We ran r2SCAN on a Zn atom (bonded to 3 O; to 4 O without the defect; 1.78 Å from the defect) at an O vacancy (charge 0; the missing O was bonded to 4 Zn; nearest metals Zn at 1.5 Å, Zn at 1.8 Å, Zn at 1.9 Å, Zn at 2.8 Å and Zn at 3.3 Å) in a-InGaZnO (In:Ga:Zn = 1:1:4) (remark: such values missed their lab check; a learned potential made the glass; the sign means little, as η is near 1) and found that its ⁶⁷Zn quadrupole coupling constant (C_Q) is 13.0 MHz and its asymmetry parameter η of the electric field gradient tensor is 1.